Calculated properties

Formula & System & Functional & Remark & Result \\
\hline
the reaction Co(EtCp)2* + H* → Co(EtCp)* + EtCpH* on Co/Si-terminated CoSi2(110) & EtCpH: 1-ethylcyclopentadiene & rev-vdW-DF2 & DFT didn't follow the whole path & Co-C bond length in the transition state (breaking bond) 2.01 angstrom; C-H bond length in the transition state (forming bond) 2.88 angstrom; magnitude of the TS imaginary frequency with the slab atoms held fixed 45 cm⁻¹; net adsorbate charge at the transition state from Bader analysis -0.69 e; zero-point energy contribution to the forward activation barrier -0.13 eV \\
the reaction CoCp2* → Co(Cp)* + (Cp)* on Co/Si-terminated CoSi(100) precovered with 10.2 H per nm² & 1.56 nm² cell & rev-vdW-DF2 & a lower path may have been missed; DFT didn't follow the whole path & Co-C bond length in the transition state (breaking bond) 2.04 angstrom; magnitude of the TS imaginary frequency with the slab atoms held fixed 69 cm⁻¹; net adsorbate charge at the transition state from Bader analysis 0.41 e; zero-point energy contribution to the forward activation barrier -0.02 eV \\